Computed values

| Compound | Symmetry | System | Functional | Result |
|---|---|---|---|---|
| Sn5Ge3Si2 | Cm | +0.5% (001) biaxial strain | PBE | longest distance from Sn to its first shell of neighbours 2.866 Å; strain normal to the (001) plane -0.355 % |
| SnGeSSe | Pmc21 | uniaxial strain ε = +1% along [001] | rev-vdW-DF2 | longest distance from Sn to its first shell of neighbours 2.855 Å; mean transverse strain -0.178 % |